Simulation summary

According to r²SCAN, CaIrGa$_4$ (Cmcm, orthorhombic) has an electronic density of states at the Fermi level N(E$_F$) of 0.36 per eV per atom. According to r²SCAN, Tb2AuAl6Si4 (R-3m) has a worst-axis ρ$_{0λ}$ of 197 ×10⁻¹⁶ Ω m². At the GW (G0W0 from r2SCAN) level, BaSr$_2$GaO$_4$F (I4/mcm, tetragonal) shows a computed direct band gap of 6.72 eV, a quasi-particle pole strength at the valence band top of 0.77, a quasiparticle weight at the conduction band minimum of 0.84, a computed fundamental gap including spin–orbit effects of 6.57 eV and a computed minimum direct band gap with spin-orbit coupling of 6.70 eV. At the r²SCAN level, ErOs2Si2 (I4/mmm) shows an interband part of Im ε(ω) at a photon energy of 0.5 eV of 46, an interband part of Im ε(ω) at a photon energy of 0.75 eV of 34, an interband part of Im ε(ω) at a photon energy of 1 eV of 24, an interband part of Im ε(ω) at a photon energy of 1.25 eV of 19, an interband part of Im ε(ω) at a photon energy of 1.5 eV of 13 and an interband part of Im ε(ω) at a photon energy of 2 eV of 6.9. At the r²SCAN level, MgZr$_{12}$Al$_3$ (P4/mmm, tetragonal) shows a compression modulus of 97 GPa. At the r²SCAN level, dinickel germanide (P-1, triclinic) shows a shortest Ni–Ge bond length of 2.33 Å. According to r2SCAN+rVV10, RbK2AsCl6 (R3) has an average atomic basin volume of rubidium from Bader analysis of 27.4 Å^3, an average atomic basin volume of potassium from Bader analysis of 22.0 Å^3, an average atomic basin volume of arsenic from Bader analysis of 14.1 Å^3 and an average atomic basin volume of chlorine from Bader analysis of 35.5 Å^3. According to r²SCAN, Sc$_2$Co$_5$B$_4$ (Fmmm, orthorhombic) (remark: metallic, and in good metals electrons carry most of the heat) has a B/G of 1.75, a longitudinal sound velocity of 7.74 km/s, a shear wave velocity of 4.40 km/s, a Debye sound velocity v$_D$ of 4.89 km/s, a Debye temperature of 669 K and a minimum lattice thermal conductivity of 1.9 W/m·K. According to r²SCAN, InGa$_2$Sn (P4/mmm, tetragonal) has a ħω_p of 10.40 eV, a root-mean-square Fermi velocity of 14.8 ×10⁵ m/s, a ρ$_0$ × λ of 7.10 ×10⁻¹⁶ Ω m², a ħω_p,min of 10.37 eV, a maximum plasma energy ħω_p of 10.44 eV and a resistivity–mean free path product along the best axis of 7.09 ×10⁻¹⁶ Ω m². At the r²SCAN level, PtAgAu (C2/m, monoclinic) shows a density of states at the Fermi energy including spin-orbit interaction of 0.43 per eV per atom. At the r²SCAN level, V$_3$Mn$_4$Si (R-3m, rhombohedral) shows a stiffness matrix element C$_{11}$ of 252 GPa, a stiffness matrix element C$_{12}$ of 54.4 GPa, a stiffness matrix element C$_{13}$ of 38.1 GPa, a stiffness matrix element C$_{33}$ of 274 GPa, a stiffness matrix element C$_{44}$ of 78.6 GPa and a stiffness matrix element C$_{14}$ of -24.9 GPa. At the HSE level, CsUV$_3$O$_{11}$ (P2$_1$/c, monoclinic) shows a computed direct band gap of 3.38 eV, a computed fundamental gap including spin–orbit effects of 3.21 eV and a computed minimum direct band gap with spin-orbit coupling of 3.21 eV. At the r²SCAN level, MoPt$_{12}$In$_3$ (P4/mmm, tetragonal) shows a magnetic moment of 0.04 Bohr magnetons per atom. According to HSE, CsKHgCl$_4$ (P2$_1$/m, monoclinic) has a computed direct band gap of 4.17 eV, a computed fundamental gap including spin–orbit effects of 4.15 eV and a computed minimum direct band gap with spin-orbit coupling of 4.15 eV. At the r2SCAN+U level, AgCr(PO$_4$)$_2$ (P-1, triclinic) shows a G of 44.7 GPa, a modulus of elasticity in tension of 109 GPa, a Poisson coefficient of 0.22, a theoretical density of 3.96 g/cm3, a bulk modulus under hydrostatic loading of 56.4 GPa and a universal anisotropy index A^U of 1.0. At the r2SCAN+rVV10 level, the 237Np Mössbauer spectrum of K3LaNp2Te6 (C2/m) shows a neptunium isomer shift referenced to NpAl$_2$ of 24 mm/s. At the HSE level, Ca$_3$CoN$_3$ (Cmcm, orthorhombic) shows a computed band gap E$_g$ of 1.29 eV. At the r²SCAN level, Sc$_4$Pd$_2$ZnGa (R-3m, rhombohedral) (remark: metallic, and in good metals electrons carry most of the heat) shows a B/G of 2.56, a longitudinal sound velocity of 5.08 km/s, a shear wave velocity of 2.58 km/s, a Debye sound velocity v$_D$ of 2.89 km/s, a Debye temperature of 326 K and a minimum lattice thermal conductivity of 0.82 W/m·K. According to r²SCAN, Zr3TiCo3 (C2/m) (remark: metallic, and in good metals electrons carry most of the heat) has a B/G of 3.33, a longitudinal sound velocity of 5.06 km/s, a shear wave velocity of 2.34 km/s, a Debye sound velocity v$_D$ of 2.64 km/s, a Debye temperature of 309 K and a minimum lattice thermal conductivity of 0.84 W/m·K. According to r2SCAN+U, Li$_2$ScPuO$_6$ (R3, rhombohedral) has a magnetic moment of 0.00 Bohr magnetons per atom. At the r²SCAN level, CrNi2Pt3 (Cmmm) shows an enthalpy of formation of -0.23 eV atom⁻¹. According to r²SCAN, TiIrAl (P6$_3$/mmc, hexagonal) has a density of states at the Fermi energy including spin-orbit interaction of 0.47 per eV per atom and a cohesion energy calculated with SO coupling of 5.73 eV atom⁻¹. According to r²SCAN, ZnMnSe$_2$ (P3m1, trigonal) has an EFG V$_{zz}$ (Zn) of 0.092 ×10²¹ V/m², a η$_Q$(Zn) of 0.52, an absolute value of eQV_zz/h at the zinc nucleus of 0.272 MHz, a highest-frequency Zn NQR line of 0.078 MHz, an EFG V$_{zz}$ (Mn) of -0.31 ×10²¹ V/m² and a η$_Q$(Mn) of 0.69. According to r²SCAN, Rb$_2$LiCu$_3$F$_{12}$ (R-3m, rhombohedral) has a maximum local spin magnetic moment μ$_{spin}$ within a sphere of 1.17 Bohr magnetons.